1. (111) face of Si with one Si–H bond per top-layer atom, ordered monolayer of the alkene C14H28 (Si-H* + R-CH=CH2 → Si-CH2CH2R*, R = dodecyl), molecules packed at 3.91 per nm², 2 to a cell: rev-vdW-DF2 (remark: not checked against measurements) ΔE_rxn per molecule (vs uncoated surface + gas, negative if favourable) -2.35 eV, ΔE_rxn per unit area (vs uncoated surface + gas, negative if exothermic) -9.2 eV/nm²
2. CHNH₂ adsorbed on the Mo(111) surface: rev-vdW-DF2 shortest adsorbate-to-substrate C–Mo bond distance 2.21 angstrom, shortest adsorbate-to-substrate N–Mo bond distance 2.22 angstrom, C–H bond distance in the adsorbate 1.10 angstrom, C–N bond distance in the adsorbate 1.48 angstrom, N–H bond distance in the adsorbate 1.03 angstrom